{"compound": "Zn3LiB", "space_group": "P6/mmm", "system": "under 12 GPa", "method": "PW91", "remark": "doubtful", "density of states N(E) averaged over approximately EF ± 0.2 eV [states/eV per atom]": 0.222}
{"compound": "ZnSn3O4", "space_group": "P4mm", "method": "PBE+D3(BJ)", "electron effective mass [mₑ]": 0.49}